Computed values

Compound & System & Functional & Remark & H − H(separated reactants) at 298 K [kJ/mol] \\
\hline
intermediate in the insertion RhH(CO)$_4$(g) + SiH$_2$(g) → Rh(SiH$_3$)(CO)$_4$(g) & on the singlet surface, new bonds made with the old ones still present & r2SCAN-D4//ωB97X-D3(BJ) & not checked against measurements & -95.8 \\
reaction intermediate of GaF$_3$ + AlH$_3$ → GaHF$_2$ + AlH$_2$F (ligand exchange, gas phase) & on the singlet surface, new bonds made with the old ones still present & ωB97M-V//ωB97X-D3(BJ) & not checked against measurements & -196.2 \\
reaction intermediate of MoCl$_4$ + BH$_3$ → MoHCl$_3$ + BH$_2$Cl (ligand exchange, gas phase) & triplet, both the breaking and the forming bonds present & PBE0-D3(BJ)//ωB97X-D3(BJ) & not checked against measurements & -83.7 \\
reactant complex of the gas-phase abstraction Ni(tmeda)Cl2 + H → Ni(tmeda)Cl + HCl & doublet; tmeda: tetramethylethylenediamine & ωB97M-V//ωB97X-D3(BJ) & not checked against measurements & -101.6 \\
pre-reaction complex of the gas-phase oxidative addition MoCl$_4$ + Si$_2$H$_6$ → Mo(SiH$_3$)$_2$Cl$_4$ & in the S = 1 spin state & PW6B95-D3(BJ)//ωB97X-D3(BJ) & not checked against measurements & -18.0 \\
the reactant complex of the gas-phase ligand exchange Rh(CH2CHCH2)3 + AlH3 → RhH(CH2CHCH2)2 + AlH2(CH2CHCH2) & singlet & PBE0-D3(BJ)//ωB97X-D3(BJ) & not checked against measurements & -65.6 \\
the reactant complex of the gas-phase insertion SiH3N(CH3)2 + SiCl2 → CH3N(CH3)SiH2SiHCl2 & singlet & ωB97M-V//ωB97X-D3(BJ) & not checked against measurements & -89.7 \\
complex of GeHCl$_3$ with Al(CH$_3$)$_2$Cl formed when GeCl$_4$ and AlH(CH$_3$)$_2$ exchange ligands in the gas phase & spin singlet & PW6B95-D3(BJ)//ωB97X-D3(BJ) & not checked against measurements & -149.0 \\
complex of Al(CH$_3$)Cl$_2$ with SiCl$_3$CH$_3$ formed when Al(CH$_3$)$_2$Cl and SiCl$_4$ exchange ligands in the gas phase & spin singlet & r2SCAN-D4//ωB97X-D3(BJ) & not checked against measurements & -124.2 \\
reactant-side complex along the gas-phase abstraction path from TiI4 + SiCl3 to TiI3 + SiCl3I & doublet spin state & PBE0-D3(BJ)//ωB97X-D3(BJ) & not checked against measurements & -42.5 \\
intermediate of the gas-phase silylation Ir(C2H4)2Cp + SiH4 → Ir(C2H4)2(SiH3) + CpH & spin singlet, Ir-C retained and Ir-Si formed, other reacting bonds absent & r2SCAN-D4//ωB97X-D3(BJ) & not checked against measurements & 25.2 \\
product complex of the gas-phase ligand exchange Pt(MeCp)(CH3)3 + AlCl3 → Pt(MeCp)(CH3)2Cl + Al(CH3)Cl2 & spin singlet & ωB97M-V//ωB97X-D3(BJ) & not checked against measurements & -64.3 \\
entrance-channel complex of the gas-phase MoO$_2$I$_2$ + Al(CH$_3$)$_3$ → MoO$_2$(CH$_3$)I + Al(CH$_3$)$_2$I exchange reaction & spin singlet & ωB97M-V//ωB97X-D3(BJ) & not checked against measurements & -44.1 \\
product complex of the gas-phase abstraction Pt(CH3)2(cod) + OH → Pt(CH2)(CH3)(cod) + H2O & doublet; cod: 1,5-cyclooctadiene & PBE0-D3(BJ)//ωB97X-D3(BJ) & not checked against measurements & -112.2 \\
reactant complex of the gas-phase protolysis Cu(iPr-amd) + HCl → CuCl + HiPr-amd & singlet; HiPr-amd: N,N'-diisopropylacetamidine, iPr-amd: N,N'-diisopropylacetamidinate & PW6B95-D3(BJ)//ωB97X-D3(BJ) & not checked against measurements & -55.3 \\
initial complex formed between RhCl3 and N2H4 in the gas phase before protolytic cleavage to Rh(NH2NH)Cl2 and HCl & singlet spin state & PW6B95-D3(BJ)//ωB97X-D3(BJ) & not checked against measurements; a ground state's spin is unsure & -182.8 \\